| compound | case | theory | remark | result |
|---|---|---|---|---|
| Rh/InAlAs2(001) | - | r²SCAN with HSE06 band edges | this method failed a lab check: a barrier's change between two contacts on one III–V crystal; this method failed a lab check: a barrier's change between two nitrides or other such compounds on Si or Ge | electron barrier 0.82 eV; hole barrier 0.54 eV |
| I4/m Nb5Se4(100) on P-4m2 AlGaAs2(100) [zincblende (110)] | - | r²SCAN+rVV10 with HSE06 band edges | this method failed a lab check: a barrier's change between two metals on one substrate | electron barrier 1.01 eV; hole barrier 0.74 eV |
| Fm-3m CaO(100) on Pnna GeAsSe(001) | - | r²SCAN+rVV10 with HSE06 band edges | - | valence offset (film less substrate) 0.35 eV; conduction offset (film less substrate) 3.39 eV |
| ErPt2/CdSe(0001) | - | r²SCAN with HSE06 band edges | this method failed its lab check; 4f levels left out | electron barrier -0.82 eV; hole barrier 2.24 eV |
| In0.375Ga0.625P0.375Sb0.625/Zn0.75Cd0.25Se (substrate: InP(110)) | - | HSE06 + SOC | - | hole barrier from the first layer into the second 1.373 eV; computed second layer's gap 1.783 eV |
| KNbO3/K0.5Ag0.5SbO3 (substrate: SrTiO3(001)) | - | a dielectric-dependent hybrid + SOC | - | hole barrier from the first layer into the second -0.488 eV; computed first layer's gap 2.983 eV; computed second layer's gap 1.165 eV |
| orthorhombic Ag2O3(110) with a tetragonal CoPt(100) overlayer | - | r²SCAN+rVV10 with HSE06 band edges | this method failed a lab check: a barrier's change between two metals on one substrate | electron barrier 0.27 eV; hole barrier 1.43 eV |
| tetragonal FeNi(100)/trigonal La2O3(0001) junction | - | r²SCAN+rVV10 | - | shortest distance across 1.95 Å; interface dipole 1.67 eV |
| hexagonal Ru(0001)/tetragonal HgCdTe2(100) [zincblende (110)] junction | - | r²SCAN+rVV10 | this method failed a lab check: work of separation | work of separation 1.86 J/m² |
| LaSi/Si(001) | - | r²SCAN | - | interface energy 0.63 J/m² |
| Zr(0001) on Li2O(110) (antifluorite structure) | - | r²SCAN+rVV10 | - | spacing 2.29 Å |
| PdTe2 on Ga2AsP(001) | - | r²SCAN with HSE06 band edges | this method failed its lab check | electron barrier 1.10 eV; hole barrier 0.71 eV |
| monolayer WSTe stacked on monolayer GeSe | - | r²SCAN+rVV10 with HSE06 band edges | - | electron barrier from the lower sheet into the upper 0.140 eV |
| Be(0001)/B-terminated aluminium diboride-structured ScB2(11−21) interface | - | r²SCAN+rVV10 | - | work of separation 3.79 J/m²; work of adhesion (at most twice the metal's surface energy) 3.79 J/m²; contact angle 26 degrees; spacing 1.35 Å |
| C49-TiSi2(021)/Si(110) interface with Ge substituted for Si | impurity sheet density 0.6×10¹⁴ cm⁻² | r²SCAN | the contact is strongly strained; an idealized interface; this method failed its lab check | segregation energy (from the interior of Si) -0.15 eV; segregation energy (from the interior of C49-TiSi2) -0.37 eV |
| largely disordered Cd/a-HfO2 interface, with 2 interfacial O atoms per nm² | - | r²SCAN with HSE06 band edges | a learned potential made the glass; doubtful | hole barrier 3.322 eV |
| film of tetragonal InGaP2(001) [zincblende (100)] on B3 BeTe(100), fit 2 | - | r²SCAN+rVV10 with HSE06 band edges | not checked against measurements | valence offset (film less substrate) -0.44 eV; conduction offset (film less substrate) -1.04 eV |
| ZnS0.125Te0.875/GaP0.3125Sb0.6875 (substrate: InP(110)) | - | HSE06 + SOC | - | hole barrier from the first layer into the second -0.560 eV; computed first layer's gap 1.898 eV; computed second layer's gap 0.833 eV |
| 413 MAX phase AlTi4N3(0001)/cubic SiGe(110) junction | - | r²SCAN+rVV10 | this method failed a lab check: work of separation | work of separation 3.82 J/m² |
| orthorhombic Ta3S2(010)/palmierite-type Sr3V2O8(01-12) junction | - | r²SCAN+rVV10 | this method failed a lab check: work of separation | work of separation 0.66 J/m² |
| Sb(0001)/rock salt-structured NaF(110) interface | - | r²SCAN+rVV10 with HSE06 band edges | - | electron barrier 4.54 eV |
| BL ZrGeTe4 | - | r²SCAN+rVV10 | this method failed a lab check: work of separation | work of separation 0.356 J/m² |
| cubic ZnSe(110) with a TaN(10-10) (P-6m2) overlayer | - | r²SCAN+rVV10 with HSE06 band edges | this method failed a lab check: a barrier's change between two metals on one substrate | electron barrier 1.83 eV; hole barrier 0.52 eV |
| Mg2Y on Ge(111) | - | r²SCAN with HSE06 band edges | this method failed its lab check | electron barrier 0.33 eV; hole barrier 0.32 eV |